* cubic Sc₇Bi in Fm-3m, #225: DFT (r2SCAN) mean atoms-in-molecules (AIM) basin volume for Sc 20.5 Å3, mean atoms-in-molecules (AIM) basin volume for Bi 42.4 Å3
* cubic Hf₃ZrC₄ in Pm-3m, #221: DFT (r2SCAN) electronic DOS at the Fermi energy 0.12 per eV per atom
* orthorhombic Ag₃Br₃F in Cmcm, #63: r2SCAN+rVV10 interband part of Im ε(ω) at a photon energy of 3 eV 0.60, interband part of Im ε(ω) at a photon energy of 5 eV 3.6
* orthorhombic La₂Cu₂Ag in Cmmm, #65: DFT (r2SCAN) magnitude of the Cu quadrupole coupling constant 26.3 MHz, highest-frequency Cu NQR line 13.2 MHz, electric field gradient Vzz at Ag -8.66 ×10²¹ V/m², EFG asymmetry parameter η at the Ag site 0.29